First-principles data

Compound, Symmetry, Case, Method, Remark, Result
IrGeP, Pmn21, electrons, HSE06 + spin-orbit coupling, -, maximum power factor per unit relaxation time (PF/τ) at 300 K 8.7 ×10¹⁰ W/(m K² s); maximum power factor per unit relaxation time (PF/τ) at 600 K 24 ×10¹⁰ W/(m K² s); maximum power factor per unit relaxation time (PF/τ) at 900 K 42 ×10¹⁰ W/(m K² s)
thallium hexafluorosilicate, Fm-3m, -, r²SCAN, -, calculated min. direct gap (incl. SOC) 5.12 eV
Sc2Se3, C2/m, holes, r2SCAN + spin-orbit coupling, "The undoped crystal's own electrons and holes change the coefficient by 10 μV/K or more up to 10¹⁸ per cm³ at 900 K, and the second set's often at heavier doping and lower temperature too. Those values hang on the gap, and on giving electrons and holes the same relaxation time. r2SCAN usually makes a gap too narrow. HSE06 gives these bands a gap of 1.24 eV", maximum power factor per unit relaxation time (PF/τ) at 300 K 5.0 ×10¹⁰ W/(m K² s); maximum power factor per unit relaxation time (PF/τ) at 600 K 13 ×10¹⁰ W/(m K² s); maximum power factor per unit relaxation time (PF/τ) at 900 K 24 ×10¹⁰ W/(m K² s)
P-copper tungsten sulfide, -, at 300 K, r2SCAN+rVV10, -, "median group velocity of heat-carrying phonons along the direction of lowest thermal conductivity 1.1 km/s; median τph (heat carriers, lowest-κ direction) 38 ps"
epsilon-tantalum nitride, P-62m, -, r²SCAN, -, 1D u_rms(Ta) at 0 K 0.024 Å; 1D u_rms(N) at 0 K 0.046 Å
YVO₂(SeO₃)₂, Aem2, -, HSE, -, electronic part of the relative permittivity (εel) 4.27; refractive index n 2.07; optical anisotropy Δn 0.459; sub-bandgap reflectance 0.121; electronic polarizability αe 19.2 Å³ per formula unit
YAlTeO₆, P-31c, n-type carriers, r2SCAN + spin-orbit coupling, -, Seebeck coefficient at 600 K and a carrier concentration of 1e+18 cm⁻³ -541 μV K⁻¹; Seebeck coefficient at 600 K and a carrier concentration of 1e+19 cm⁻³ -346 μV K⁻¹; Seebeck coefficient at 600 K and a carrier concentration of 1e+20 cm⁻³ -182 μV K⁻¹; Seebeck coefficient at 600 K and a carrier concentration of 1e+21 cm⁻³ -101 μV K⁻¹
Y₂CH₂, P-3m1, valence-band holes, HSE06 + spin-orbit coupling, -, Seebeck coefficient at 600 K and a carrier concentration of 1e+18 cm⁻³ -36 μV K⁻¹; Seebeck coefficient at 600 K and a carrier concentration of 1e+19 cm⁻³ -33 μV K⁻¹; Seebeck coefficient at 600 K and a carrier concentration of 1e+20 cm⁻³ 8 μV K⁻¹
C₂H₁₀Ce₂F₁₀N₂, C2/c, n-type carriers, HSE06 + spin-orbit coupling, "The electrons are so heavy that they may hop rather than move in bands, which the calculation assumes", Seebeck coefficient at 600 K and a carrier concentration of 1e+18 cm⁻³ -878 μV K⁻¹; Seebeck coefficient at 600 K and a carrier concentration of 1e+19 cm⁻³ -680 μV K⁻¹; Seebeck coefficient at 600 K and a carrier concentration of 1e+20 cm⁻³ -481 μV K⁻¹; Seebeck coefficient at 600 K and a carrier concentration of 1e+21 cm⁻³ -282 μV K⁻¹
SrErCuS₃, Cmcm, -, r²SCAN, -, electron Fröhlich coupling constant 1.68; polaron binding energy for electrons 53 meV; electron polaron effective mass 0.85 mₑ; Fröhlich polaron coupling constant for holes 2.00; hole polaron binding energy 63 meV; m* (hole polaron) 1.2 mₑ
MgNiW₂O₈, P1, -, r2SCAN+U, -, average on-site IFC (Mg) 171 N/m; average on-site IFC (Ni) 163 N/m; average on-site IFC (W) 812 N/m; average on-site IFC (O) 275 N/m
Cu₂InAlTe₄, I-4, -, r2SCAN+rVV10 and r2SCAN, -, second-order elastic constant C16 0.2 GPa